Calculations on NiZr$_2$Te$_4$(0001) [P$\bar{3}$m1, No. 164] with r2SCAN+rVV10 yield a surface formation energy of 0.19 J m-2.
With r2SCAN+rVV10, we obtain for CsSbO$_3$(0001) [R$\bar{3}$, No. 148] a surface formation energy of 0.14 J m-2.
Calculations on the (110) surface of YPt2Zn9 [I41/amd] with r2SCAN yield a surface formation energy of 1.14 J m-2.
Calculations on Fe$_5$Al$_4$Si(10$\bar{2}$) [C2/m, No. 12] with r2SCAN yield a surface formation energy of 1.78 J m-2.
With r2SCAN, we obtain for the (11-20) surface of InGaAsP [R3m] a surface formation energy of 0.55 J m-2.
Calculations on olivine-type CaYGaO$_4$(121) with r2SCAN yield a surface formation energy of 1.16 J m-2.
Calculations on Sc$_2$Ge(101) [Pnma, No. 62] with r2SCAN yield a surface formation energy of 1.32 J m-2.
With PBEsol, we obtain for C15 ZrW$_2$(211) a surface formation energy of 3.33 J m-2.